DFT results

Formula & System & Method & Remark & Result \\
\hline
solid Sn(C6H11S)4 (C6H11S has SMILES [S-]C1CCCCC1) & molecular crystal, space group P42/n, 2 formula units per primitive cell & r2SCAN-D4//rev-vdW-DF2 & the same calculation in rev-vdW-DF2 missed its lab check on differences between like compounds; melting and decomposition are ignored; this method overstates metal-organics' vapor pressures, on average over tenfold; a very soft mode may overstate the entropy and pressure & log10 of the vapor pressure in Pa (25 °C) -5.5; log10 of the vapor pressure in Pa (175 °C) 3.6; log10 of the vapor pressure in Pa (225 °C) 5.3; log10 of the vapor pressure in Pa (275 °C) 6.8; sublimation temperature at a vapor pressure of 1 Torr 415 K \\
Si2H6 adsorbed on bare Ta(110) & coverage 0.81 per nm², reacted: split into Si2H2 (on Ta) and 4 × H (on Ta), 4 Si-H bonds opened & r2SCAN+rVV10 & - & nonlocal dispersion term of the adsorption energy -0.49 eV \\
gas-phase EI fragmentation pathway TiH2Cl + e⁻ → TiHCl + H⁺ + 2e⁻ & - & B2GP-PLYP-D3(BJ)//ωB97X-D3(BJ) & not checked against measurements & thermochemical threshold energy at 0 K 16.02 eV \\
a-In–Ga–Zn–O with cation ratio In:Ga:Zn = 1:1:4 & O atom (bonded to 4 Zn; 3.03 Å from the defect) at an O vacancy holding two H (charge +2; as one H on metal and a hydroxyl; the missing O was bonded to 1 In and 3 Zn; nearest metals Zn at 1.9 Å, Zn at 2.0 Å, Zn at 2.4 Å, In at 2.6 Å and Ga at 3.1 Å) & r²SCAN & not checked against measurements; a learned potential made the glass; without the cell's charged background, about 0.2 eV higher per unit of positive charge; with the core hole its sign may differ & initial-state O 1s binding-energy shift (relative to its element's mean in the defect-free film) -0.05 eV; initial-state O 1s binding-energy shift (relative to the same atom without the defect) 0.16 eV \\
Bi adatom on a free-standing 1T-PtS2 monolayer with a nearest-neighbour S divacancy across the layer, one vacancy in the top and one in the bottom face & - & RPBE on r2SCAN+rVV10 geometries & the same calculation in r2SCAN+rVV10 missed its lab check; may not be converged; the empty opening is metastable & binding energy (at its deepest site, against the free atom, positive if bound) 2.52 eV; energy relative to the free atom (at the transition state for passing through) -0.30 eV; energy relative to an adatom on the pristine sheet (at its deepest site) -2.45 eV; energy relative to an adatom on the pristine sheet (at the transition state for passing through) -0.22 eV \\
GaAs (gallium arsenide) & Cl substituting for As (Cl_{As}), charge +1, spin 1/2, about C3v symmetry, nucleus: As with 4 Ga at 2.44 to 2.46 Å, 2.46 Å from the atom with the most spin, mean of 3 alike & r2SCAN on HSE06 geometries & this charge is never the stable one; the isotropic part lacks core polarization; in a test radical the isotropic part was over 25% off the all-electron value & isotropic ⁷⁵As hyperfine coupling a 130 MHz; axial ⁷⁵As hyperfine coupling b (A∥ = a + 2b) 14.8 MHz \\
free pair of neutral titanium and iron atoms & lowest electronic state found, positive if the Fe end is positive & scalar-relativistic r2SCAN & - & dipole moment (0.2 Å apart) 1.50 D; dipole moment (0.25 Å apart) -2.27 D; dipole moment (0.3 Å apart) -2.45 D; dipole moment (0.35 Å apart) -2.58 D; dipole moment (0.4 Å apart) 0.43 D; dipole moment (0.45 Å apart) 2.61 D \\
mitrofanovite Pt3Te4 & r2SCAN structure & HSE & without dispersion, so weakly bound layers or chains may lie too far apart & ballistic conductance per area (across the (0001) plane) 0.218 ×10¹⁵ S/m²; ballistic conductance per area (across the (10-10) plane) 0.401 ×10¹⁵ S/m²; ballistic conductance per area (across the (11-20) plane) 0.393 ×10¹⁵ S/m²; ballistic conductance per area (across the (10-11) plane) 0.403 ×10¹⁵ S/m² \\
asymmetric 35.4° grain boundary (1 -4 1)/(-11 -4 5) (Σ27) in fcc Al & - & RPBE & not checked against measurements & grain boundary energy 0.53 J/m² \\
atomic Cl adsorbed on amorphous SiO2 with 2.1 OSiMe3 and 2.1 OH per nm² & coverage 0.69 per nm² & RPBE-D3//r2SCAN+rVV10 & not checked against measurements; distant slab atoms move, so it may depend on the cell's size; one small patch, and a learned potential made the glass; the surface is metastable, as it has a lower form; at best metastable, as a reacted form is lower in r2SCAN+rVV10 & adsorption energy (negative if bound) -0.49 eV; adsorption energy (against half a free Cl2 molecule) 0.81 eV \\
the reaction Rh(CH2CHCH2)2(CH2CCH2)* → Rh(CH2CHCH2)2* + CH2CCH2* on Si-terminated MnP-type RhSi(011) (axes b < a < c) & - & rev-vdW-DF2 & - & Rh-C distance in the transition state (breaking bond) 2.96 Å; magnitude of the transition state's imaginary frequency (rigid slab) 58 cm-1; net Bader charge on the adsorbate in the transition state -1.83 e; zero-point correction to the forward barrier 0.01 eV \\
(0001)-oriented α-Al2O3 with a hydroxylated surface, 15.3 bridge-bonded OH per nm² & reaction O-H* + (O)2AlMe* → (O)3Al* + CH4 (later ligand exchange; following O-H* + AlMe3 → O-AlMe2* + CH4 and then O-H* + O-AlMe2* → (O)2AlMe* + CH4; the grafted Al is bonded to one Al, two O and one OH of the surface), 1.37 nm² cell & transition-state theory on RPBE//r2SCAN+rVV10 & r2SCAN+rVV10 missed its lab check on barriers & log10 of the rate constant of crossing the barrier in s⁻¹ (100 °C) -16.5; log10 of the rate constant of crossing the barrier in s⁻¹ (200 °C) -10.5; log10 of the rate constant of crossing the barrier in s⁻¹ (300 °C) -6.5; log10 of the rate constant of crossing the barrier in s⁻¹ (400 °C) -3.8 \\
gas-phase dissociative electron attachment e⁻ + GaMe2(NEtMe) → GaMe2⁻ + NEtMe & - & PBE0-D3(BJ)//ωB97X-D3(BJ) & not checked against measurements & thermochemical threshold energy at 0 K 2.35 eV \\
orthorhombic (Pca2_1) ZrO2(001) ferroelectric capacitor with V(110) electrodes at zero bias & 8 cation planes thick, bcc V strained to fit the film, abrupt single-domain model, polarization counted from cubic fluorite & spin-polarized r2SCAN+rVV10 on geometries relaxed without spin & the same calculation in HSE06 missed its lab check; a band edge is near the Fermi level in r2SCAN+rVV10, so carriers may spill into the film & electron barrier (interface that the polarization points away from) 0.87 eV; electron barrier (interface that the polarization points toward) 0.24 eV; hole barrier (interface that the polarization points away from) 3.54 eV; hole barrier (interface that the polarization points toward) 4.17 eV \\
gaseous Ir(SiH3)(CO)3 & name: tricarbonyl(silyl)iridium & ωB97M-V//ωB97X-D3(BJ) & - & Ir 5d share of the orbital emptied by vertical ionization 80 %; Ir 6s share of the orbital emptied by vertical ionization 16 %; root-mean-square radius of the orbital emptied by vertical ionization 1.2 Å \\
a-TiO2 (4.1 OH/nm²) & reaction O-H* + HfI4 → O-HfI3* + HI, 1.46 nm² cell, gas at 10 Pa & transition-state theory on r2SCAN+rVV10 & not checked against measurements; one patch of a glass that a learned potential made & Arrhenius activation energy of desorption of the gaseous product (250 °C) 0.44 eV; log10 of the prefactor of desorption of the gaseous product in s⁻¹ (250 °C) 15.3; log10 of the rate constant of desorption of the gaseous product in s⁻¹ (250 °C) 11.0 \\